DFT results

r²SCAN run on a-InGaZnO4, H atom (neighbours In at 1.78 Å (which has 4 O), In at 1.97 Å (4 O); nearest O at 2.46 and 2.54 Å) at an O vacancy holding one H (charge -1; as H on metal; the missing O was bonded to 2 In and 1 Zn; nearest metals In at 2.0 Å, In at 2.1 Å, Zn at 2.4 Å, Ga at 2.8 Å and Ga at 2.9 Å) (remark: such values missed their lab check, which had only other elements; a learned potential made the glass; metals trap two of the electrons, and in HSE06 such forms are almost never as stable as charge +1) finished: quadrupole coupling C_Q of ²H = 0.072 MHz, field-gradient asymmetry η = 0.15